Crystal & System & Functional & Result \\
\hline
monoclinic P21/c HfO$_2$ co-doped with Mg (3.12%) and W (3.12%) on the cation sublattice & stress-free, Hf$_{30}$MgWO$_{64}$ SQS supercell, one configuration & r2SCAN+rVV10 & mean Bader net atomic charge on magnesium 1.77 e; mean Bader net atomic charge on hafnium 2.72 e; mean Bader net atomic charge on tungsten 3.14 e; mean Bader net atomic charge on oxygen -1.35 e \\
centrosymmetric orthorhombic (Pbcn) Hf$_{0.75}$Zr$_{0.25}$O$_2$ with Mg dopants on 3.12% of the metal sites and dopant-compensating vacancies on 1.56% of the O sites & stress-free, Hf$_{23}$Zr$_8$MgO$_{63}$ SQS supercell, one configuration & r2SCAN+rVV10 & mean Bader net atomic charge on magnesium 1.76 e; mean Bader net atomic charge on hafnium 2.73 e; mean Bader net atomic charge on zirconium 2.69 e; mean Bader net atomic charge on oxygen -1.37 e \\